DFT results

According to r2SCAN+rVV10//rev-vdW-DF2, SiF₂I₂ adsorbed on the silicon-terminated (021) face of the C49 polymorph of TiSi₂ (a axis shortest, b axis longest) (remark: the same calculation in rev-vdW-DF2 missed its lab check on binding energies) has a harmonic free energy of adsorption at 10 Pa (200 °C) of 0.86 eV, a harmonic free energy of adsorption at 10 Pa (300 °C) of 1.12 eV and a harmonic free energy of adsorption at 10 Pa (400 °C) of 1.38 eV.

At the optB88-vdW//rev-vdW-DF2 level, AlH₂Cl on the Al-terminated (110) surface of Al₃Ti (remark: the same calculation in rev-vdW-DF2 missed its lab check on binding energies) shows a harmonic free energy of adsorption at 10 Pa (200 °C) of -0.55 eV, a harmonic free energy of adsorption at 10 Pa (300 °C) of -0.29 eV and a harmonic free energy of adsorption at 10 Pa (400 °C) of -0.03 eV.

According to r2SCAN+rVV10//rev-vdW-DF2, C₂H₄ on the Mo/Si-terminated (110) surface of tetragonal MoSi₂ (remark: the same calculation in rev-vdW-DF2 missed its lab check on binding energies) has a harmonic free energy of adsorption at 10 Pa (200 °C) of -0.18 eV, a harmonic free energy of adsorption at 10 Pa (300 °C) of 0.09 eV and a harmonic free energy of adsorption at 10 Pa (400 °C) of 0.36 eV.

At the optB88-vdW//rev-vdW-DF2 level, CH₂CHOH/Ir(111) (remark: the same calculation in rev-vdW-DF2 missed its lab check on binding energies) shows a harmonic free energy of adsorption at 10 Pa (200 °C) of -0.07 eV, a harmonic free energy of adsorption at 10 Pa (300 °C) of 0.22 eV and a harmonic free energy of adsorption at 10 Pa (400 °C) of 0.50 eV.

At the rev-vdW-DF2 level, WOCl₃/W(110) (remark: this method missed its lab check on binding energies) shows a harmonic free energy of adsorption at 10 Pa (200 °C) of -3.52 eV, a harmonic free energy of adsorption at 10 Pa (300 °C) of -3.21 eV and a harmonic free energy of adsorption at 10 Pa (400 °C) of -2.90 eV.

According to r2SCAN+rVV10//rev-vdW-DF2, TaF₄ on the Si-terminated (101̄2) surface of TaSi₂ (remark: the same calculation in rev-vdW-DF2 missed its lab check on binding energies) has a harmonic free energy of adsorption at 10 Pa (200 °C) of -1.15 eV, a harmonic free energy of adsorption at 10 Pa (300 °C) of -0.88 eV and a harmonic free energy of adsorption at 10 Pa (400 °C) of -0.61 eV.

At the rev-vdW-DF2 level, NH₃/Co(0001) (remark: this method missed its lab check on binding energies) shows a harmonic free energy of adsorption at 10 Pa (200 °C) of 0.23 eV, a harmonic free energy of adsorption at 10 Pa (300 °C) of 0.45 eV and a harmonic free energy of adsorption at 10 Pa (400 °C) of 0.67 eV.

At the RPBE//rev-vdW-DF2 level, MoOI₃/Mo(110) (remark: the same calculation in rev-vdW-DF2 missed its lab check on binding energies; some starts fell apart, so it may be short-lived) shows a harmonic free energy of adsorption at 10 Pa (200 °C) of -3.03 eV, a harmonic free energy of adsorption at 10 Pa (300 °C) of -2.72 eV and a harmonic free energy of adsorption at 10 Pa (400 °C) of -2.41 eV.

At the optB88-vdW//rev-vdW-DF2 level, Rh(acac)3 adsorbed on Al/Rh-terminated RhAl(110) (acac: acetylacetonate) (remark: the same calculation in rev-vdW-DF2 missed its lab check on binding energies) shows a harmonic free energy of adsorption at 10 Pa (200 °C) of 0.38 eV, a harmonic free energy of adsorption at 10 Pa (300 °C) of 0.73 eV and a harmonic free energy of adsorption at 10 Pa (400 °C) of 1.07 eV.

At the rev-vdW-DF2 level, adsorbed WO₂I on Si-terminated tetragonal WSi₂(112) (remark: this method missed its lab check on binding energies) shows a harmonic free energy of adsorption at 10 Pa (200 °C) of -3.50 eV, a harmonic free energy of adsorption at 10 Pa (300 °C) of -3.19 eV and a harmonic free energy of adsorption at 10 Pa (400 °C) of -2.88 eV.

At the r2SCAN+rVV10//rev-vdW-DF2 level, Si₂H₆* on Si-terminated TiSi(210) (cell axes b < c < a) (remark: the same calculation in rev-vdW-DF2 missed its lab check on binding energies; an adsorbate has partly split) shows a harmonic free energy of adsorption at 10 Pa (200 °C) of -0.64 eV, a harmonic free energy of adsorption at 10 Pa (300 °C) of -0.36 eV and a harmonic free energy of adsorption at 10 Pa (400 °C) of -0.08 eV.

According to optB88-vdW//rev-vdW-DF2, SiF4 adsorbed on Si-terminated ZrSi2(021) (axes c < a < b) (remark: the same calculation in rev-vdW-DF2 missed its lab check on binding energies) has a harmonic free energy of adsorption at 10 Pa (200 °C) of 0.79 eV, a harmonic free energy of adsorption at 10 Pa (300 °C) of 1.00 eV and a harmonic free energy of adsorption at 10 Pa (400 °C) of 1.20 eV.

At the optB88-vdW//rev-vdW-DF2 level, SiCl₂/Rh(211) (remark: the same calculation in rev-vdW-DF2 missed its lab check on binding energies; some starts fell apart, so it may be short-lived) shows a harmonic free energy of adsorption at 10 Pa (200 °C) of -2.41 eV, a harmonic free energy of adsorption at 10 Pa (300 °C) of -2.15 eV and a harmonic free energy of adsorption at 10 Pa (400 °C) of -1.89 eV.

According to rev-vdW-DF2, SiO on the Si-terminated (110) surface of Mo₃Si (remark: this method missed its lab check on binding energies) has a harmonic free energy of adsorption at 10 Pa (200 °C) of -1.48 eV, a harmonic free energy of adsorption at 10 Pa (300 °C) of -1.24 eV and a harmonic free energy of adsorption at 10 Pa (400 °C) of -1.00 eV.

According to optB88-vdW//rev-vdW-DF2, CH2NH adsorbed on Al-terminated RuAl(100) (remark: the same calculation in rev-vdW-DF2 missed its lab check on binding energies) has a harmonic free energy of adsorption at 10 Pa (200 °C) of -0.50 eV, a harmonic free energy of adsorption at 10 Pa (300 °C) of -0.23 eV and a harmonic free energy of adsorption at 10 Pa (400 °C) of 0.03 eV.

According to RPBE//rev-vdW-DF2, atomic Cl adsorbed on Al-terminated θ-CuAl2(001) (remark: the same calculation in rev-vdW-DF2 missed its lab check on binding energies) has a harmonic free energy of adsorption at 10 Pa (200 °C) of -2.63 eV, a harmonic free energy of adsorption at 10 Pa (300 °C) of -2.43 eV and a harmonic free energy of adsorption at 10 Pa (400 °C) of -2.24 eV.